DFT-r2SCAN run on IrB3S3 (space group Cmc2_1, orthorhombic) finished: ρ = 6.24 g/cm^3, cohesive energy Ec = 5.32 eV atom⁻¹
DFT-r2SCAN run on sodium orthogermanate (space group P-1, triclinic) finished: net magnetization = 0.0 μB per atom
DFT-r2SCAN run on CaTm4Pd2Pb (space group I4/mcm) finished: ΔHf = -0.7 eV atom⁻¹
optB86b-vdW run on Dy2GeI2 (space group R-3m, rhombohedral) finished: exfoliation energy normalised by in-plane area = 17.0 meV/Å²
DFT-r2SCAN run on NiCu3Al7 (space group R3m) finished: net magnetization = 0.0 μB per atom
DFT-PBE run on LaRu4B4 (space group P42/n) finished: calculated energy band gap = 0.0 eV
DFT-PBE run on TaC/2.5 nm HfO2/0.5 nm SiO2 gate stack with 3 N in the O layer and 4 Mo in the contact atomic layer finished: work of separation = 5.95 J/m^2
HSE (33% exact exchange) defect and phase energies with PBEsol corrections in mass action run on GaAs with Be impurities at 10^17.6 cm⁻³, grown at 600 °C under conditions corresponding to 0.5 on a scale from anion-poor (0) to anion-rich (1) (remark: in holes, at the solubility limit) finished: log10 of the doping limit in cm⁻³ = 19.53